compound, space group, case, method, remark, result
"silanol-terminated SiO2(101) in the α-cristobalite structure, αOH = 4.9 OH/nm² (single silanols only)", -, "reaction O-Hf(NEtMe)3* + HCOOH → O-Hf(NEtMe)2(O2CH)* + HNEtMe (co-reactant's ligand exchange; following O-H* + Hf(NEtMe)4 → O-Hf(NEtMe)3* + HNEtMe; the grafted Hf is bonded to one O and one OH of the surface), 1.63 nm² slab cell", HSE06-D3(BJ)//r²SCAN+rVV10, r2SCAN+rVV10 missed its lab check on barriers; a higher saddle may lie on the way; a lower path may exist; includes a rearrangement after desorption; the saddle may be that of another motion, "maximum uphill energy along the full pathway through desorption, from any state to any later one 0.54 eV"
gas-phase dissociative ionization e⁻ + disilazane → NSi2H6⁺ (rearranged) + H + 2 e⁻, -, -, PBE0-D3(BJ)//ωB97X-D3(BJ), not checked against measurements, 0 K thermochemical threshold energy 10.37 eV
the first intermediate in the aqueous cleavage of the Si-Si bond of SiH(GeH3)2-SiH3 (a cluster model of SiGe) by HF2⁻, -, "3 further explicit waters, etchant at 1 mol/L, associative path; at this point: adduct", B3LYP-D4/C-PCM, -, d(Si–Si) for the bond to the leaving group 2.339 Å; Si–F bond distance (new bond) 1.971 Å; angle between the newly formed bond and the leaving-group bond 91 degrees
isolated neutral Sn–Au atom pair, -, "head-on impact, CM-frame energies, lowest electronic state obtained", scalar-relativistic PBE0, not checked against measurements, r_min(E = 1000 eV) 0.762 Å; r_min(E = 3000 eV) 0.561 Å
clean Mo(110), -, "F atom (in F5W; bonded to W) of the adsorbed product of the step WF6 → WF5* + F*, areal coverage of 0.89 per square nanometer", PBEsol ΔSCF on r²SCAN+rVV10 geometries, "its lab check passed, but had no case like this; the product may have lower forms; a charge-transfer final state, so the main line may lie higher", binding energy Eb of the fluorine 1s level with respect to the Fermi energy after calibration to one experimental line 683.29 eV
non-crystalline In–Ga–Zn oxide with [In]:[Ga]:[Zn] = 2:2:1, -, "O atom (bonded to 1 In, 1 Ga and 1 Zn at 1.82 to 2.16 Å), quenched structure 1, no defects", r2SCAN, such values missed their lab check; a learned potential made the glass, ¹⁷O NMR quadrupolar coupling parameter C_Q 4.36 MHz; electric-field-gradient (EFG) asymmetry η 0.61
RuSi, Pm-3m, vacancy on the Ru sublattice (V_Ru), RPBE, the same calculation in r2SCAN missed its lab check on diffusion in compounds, effective formation energy at 300 °C and exact stoichiometry 0.66 eV
Fe (single atom) / free-standing pristine 1L 1H-TaS2, -, TS for passing through the sheet, rev-vdW-DF2, -, absolute out-of-plane displacement from the sheet mid-plane 0.59 Å; Bader charge of Fe 0.31 e; Hirshfeld moment on Fe 0.93 μ_B; total magnetic moment 1.05 μ_B; shortest Fe-S distance 2.20 Å; shortest Fe-Ta distance 2.34 Å
interstitial H in amorphous In-Ga-Zn oxide (In:Ga:Zn = 4:1:1), -, 174-atom sample no. 1, r²SCAN + transition-state theory, a learned potential made the glass; not checked against measurements, ratio of proton to deuteron diffusion coefficients at 100 °C 2.5; ratio of proton to deuteron diffusion coefficients at 200 °C 2.0; ratio of proton to deuteron diffusion coefficients at 300 °C 1.7; ratio of proton to deuteron diffusion coefficients at 400 °C 1.6
"HCl-adsorbed a-Al2O3 (0.9 HCl/nm², initially bare surface)", -, lateral cell area of 1.11 nm², r²SCAN+rVV10, "a rebuilt layer, which a real surface needn't reach; from a provisional projection; one patch of a glass that a learned potential made", "initial-state average ICOHP of the back bonds to Al left unbroken, for surface O that gains 1 added H neighbors -7.38 eV; avg. ICOHP (O–Al back bonds, intact), after modification, surface O bound to 1 added H -5.24 eV"
gas-phase dissociation Hf(MeCp)2Me(OMe) → Hf(MeCp)2(OMe) + CH3, -, -, ωB97M-V//ωB97X-D3(BJ), not checked against measurements, D_0 2.86 eV
gas-phase dissociative electron attachment e⁻ + ZrCl4(NCMe) → ZrCl3(NCMe)⁻ + Cl, -, NCMe: acetonitrile, B2GP-PLYP-D3(BJ)//ωB97X-D3(BJ), not checked against measurements, 0 K thermochemical threshold energy 2.92 eV